Within HSE06 on r²SCAN geometries, a Zn atom (bonded to 4 O; 2.73 Å from the defect) at interstitial H (charge +1; as a hydroxyl; nearest metals Zn at 2.4 Å, Ga at 2.5 Å, Zn at 2.7 Å, Zn at 2.7 Å and Zn at 2.7 Å) in amorphous 1:1:4 indium-gallium-zinc oxide (remark: such values missed their lab check; a learned potential made the glass; includes a lasting rearrangement of the glass) is found to have a ⁶⁷Zn C_Q of 27.6 MHz.
the reaction Ru(chd)* + O* → Ru* + cyclo[CH(O)CH2CH2CHCHCH]* on Ru(10-11) (chd: 1,3-cyclohexadiene) was studied in optB88-vdW//rev-vdW-DF2 (remark: the same calculation in rev-vdW-DF2 missed its lab check; the saddle is only one stage's, and another may be higher; DFT didn't follow the whole path), where its E_a relative to separately adsorbed reactants equals 1.95 eV.
Within RPBE//rev-vdW-DF2, the bond scission of adsorbed NH₂ that gives NH* and H* on iridium (211) (remark: not checked against measurements) is found to have a ΔE_r (each adsorbed species calculated separately) of 0.14 eV.
Within r²SCAN, an O atom (bonded to 1 Ga and 2 Zn; 3.05 Å from the defect) at interstitial H (charge -1; as a hydroxyl; nearest metals Zn at 2.5 Å, In at 2.7 Å, Zn at 2.7 Å, Ga at 3.0 Å and Zn at 3.2 Å) in amorphous InGaZnO₄ with a low mass density of 5.24 g cm⁻³ (remark: such values missed their lab check; a learned potential made the glass; metals trap two of the electrons, and in HSE06 such forms are almost never as stable as charge +1; includes a lasting rearrangement of the glass; the sign means little, as η is near 1) is found to have an electric quadrupole coupling constant C_Q of the O-17 nucleus of 4.79 MHz and an EFG asymmetry parameter η of 0.91.
Boron-site molybdenum in zinc-blende boron nitride was studied in r²SCAN, where its net atomic charge of Mo from Bader analysis, defect charge state +2 equals 2.12 e, its net atomic charge of Mo from Bader analysis, defect charge state +1 equals 1.83 e, its net atomic charge of Mo from Bader analysis, defect charge state 0 equals 1.48 e and its net atomic charge of Mo from Bader analysis, defect charge state -1 equals 1.14 e.
Within ωB97X-D3(BJ), gaseous IrCp(C2H4)⁻ (doublet, anion of: (cyclopentadienyl)(ethylene)iridium) is found to have a zero point energy (ZPE) of 3.670 eV.
Within a collision-limit estimate on CCSD(T)//PBE0-D3(BJ) with Lindemann falloff, the gas-phase reaction Hdmpd → CH3C(CH3)CHCCH2 + CH3 (Hdmpd: 2,4-dimethyl-1,3-pentadiene, dmpd: 2,4-dimethylpentadienyl) (remark: not checked against measurements) is found to have a log10 of the upper limit to the rate constant in s⁻¹ at 300 °C in 100 Pa of N₂ of -14.0.
the gas-phase dissociative electron attachment e⁻ + InCl2(OSiMe3) → InCl2 + OSiMe3⁻ was studied in B2GP-PLYP-D3(BJ)//ωB97X-D3(BJ) (remark: not checked against measurements), where its 0 K thermochemical threshold energy equals 0.83 eV.